HSE06 predicts that Ca3Cu2Zn2P4 (P-3m1) has a computed bandgap of 0.65 eV.

HSE06 gives Cs3(CO3)Cl (R-3c) a computed bandgap of 5.11 eV.

an optimally tuned hybrid gives antifluorite Li2O a computed bandgap of 8.40 eV. Experiment gives it a band gap of 8.0 eV (single crystal).

HSE06 gives CuGaSTe (#9) a computed bandgap of 1.69 eV.

r2SCAN gives zircon-type O4SiZr a computed bandgap of 5.24 eV. Experiment gives O4SiZr (I41/amd) a band gap of 6.5 eV (body-centred tetragonal, approximate experimental value).

HSEsol predicts that ordered ZnBeTe1.9375S0.0625 (#44) has a computed bandgap of 2.43 eV.

HSE06 gives the lithium tantalum oxide LiTa6O15 (#26) a computed bandgap of 0.00 eV.

r2SCAN gives intermetallic Ti2WIn (#123) a computed bandgap of 0.00 eV.

HSE06 predicts that the lanthanum aluminum telluride La2AlTe (#63) has a computed bandgap of 0.00 eV.

r2SCAN+rVV10 gives HfO2 (P42/nmc) a computed bandgap of 5.22 eV. As measured, HfO2 (amorphous) has a band gap of 5.7 eV (electron energy loss spectroscopy).

HSE06 with spin-orbit coupling predicts that the zinc indium tin phosphide ZnIn2SnP4 (#121) has a computed bandgap of 1.43 eV.

PBEsol gives intermetallic Y2Ni2Cu (#71) a computed bandgap of 0.00 eV.

an optimally tuned hybrid with spin-orbit coupling gives Cd3Se2S (Cc) a computed bandgap of 2.06 eV.

r2SCAN gives the samarium indium sulfide Sm3InS6 (#36) (remark: 4f levels left out) a computed bandgap of 2.42 eV.

r2SCAN predicts that the potassium manganese phosphide K2MnP2 (#72) has a computed bandgap of 0.00 eV.

evGW0 gives HP3-S2Si a computed bandgap of 4.85 eV.